| compound | space group | system | theory | remark | result |
|---|---|---|---|---|---|
| ScNiAs | F$\bar{4}$3m | -1.5% equibiaxial strain in (001) | AM05 | - | mean atomic volume 15.7 Å3/atom |
| Mg$_5$S$_4$Te | I$\bar{4}$m2 | +2.25% equibiaxial strain in (001) | r2SCAN | without LO-TO splitting | highest-frequency Γ mode without LO–TO splitting 373 1/cm |
| Li2Nb2Se3S | P3m1 | - | PET-OMAD-S+D3(BJ) (machine-learned potential) | - | lowest zone-center optical phonon frequency (negative if imaginary) 56.14 1/cm |
| Tl$_3$InF$_4$ | I4mm | - | rVV10 | - | electron effective mass m* 0.34 m₀ |
| Li$_2$GeN$_2$ | I4/mmm | - | AM05 | - | bulk modulus B$_0$ 42 GPa |
| Cu$_2$Ni | Cmcm | fixed Cu$_2$Al cell | r2SCAN+SOC | - | D(E) averaged from about 0.2 eV below to about 0.2 eV above E$_F$ 0.543 states/eV per atom |
| NbOIBr$_2$ | C2 | - | DD-r2SCANH | - | computed minimum direct energy gap 2.555 eV |
| Sr$_3$CuAg$_2$As$_3$ | R32 | at 2 GPa | HSE06 | - | D(E) averaged from about 0.2 eV below to about 0.2 eV above E$_F$ 0.055 states/eV per atom |